DFT results

compound & symmetry & theory & result \\
\hline
ZrCuGeP & P4/nmm & DFT-r2SCAN & modulus of elasticity in shear 89.5 GPa; modulus of elasticity 221 GPa; Poisson's ratio (μ) 0.23; ρ_calc 6.83 g/cm³; bulk modulus B 137 GPa; universal anisotropy index (5G_V/GR + KV/KR − 6) 0.10 \\
Hf3NiPt2GaAl2 & Amm2 & DFT-r2SCAN & volume 16.7 Å³ per atom \\
Hf3Mn2In & P4/mmm & DFT-r2SCAN & small-sphere absorption in water over the 400–700 nm range 7.9 μm²/μm³; small-sphere absorption in water over the 700–1350 nm range 3.2 μm²/μm³ \\
RhPd2PtSn2 & Pmc21 & DFT-r2SCAN & modulus of elasticity in shear 43.2 GPa; modulus of elasticity 119 GPa; Poisson's ratio (μ) 0.38; ρ_calc 12.4 g/cm³; bulk modulus B 158 GPa; universal anisotropy index (5G_V/GR + KV/KR − 6) 0.43 \\
Y3Sc2Sn3 & P63/mcm & DFT-r2SCAN & net magnetization 0.09 Bohr magnetons per atom \\
TlAmTe2 & R-3m & r2SCAN+rVV10 & calculated bandgap 0.00 eV \\
RbNaPbF6 & P312 & r2SCAN shifted to the HSE06 gap & long-wavelength refractive index 1.42; high-frequency dielectric constant 2.01; refractive index n (λ = 589 nm) 1.43; birefringence in the long-wavelength limit 0.011; Δn(589 nm) 0.012; Abbe value 49 \\
Ba2UVO6 & R-3m & r2SCAN+U shifted to the HSE06 gap & absorption coefficient at 589 nm from direct transitions 0.00 per μm; theoretical maximum power conversion efficiency of a 0.5 μm thick solar cell from direct absorption 5.0 % \\